Crystal & Symmetry & Functional & Result \\
\hline
orthorhombic BaLaCuTeSe$_{2}$ & Cmcm & r2SCAN+rVV10 & normalized first moment of the occupied Cu 3d projected density of states about the VBM -1.80 eV; tellurium 5s occupation number per atom 1.7; normalized first moment of the occupied Te 5s projected density of states about the VBM -10.69 eV; tellurium 5p occupation number per atom 4.9; normalized first moment of the occupied Te 5p projected density of states about the VBM -2.36 eV; selenium 4p occupation number per atom 5.0 \\
monoclinic Tl$_{3}$AcSb$_{2}$Te$_{6}$ & C2/m & r2SCAN+rVV10 & normalized first moment of the occupied Te 5p projected density of states about the VBM -2.04 eV \\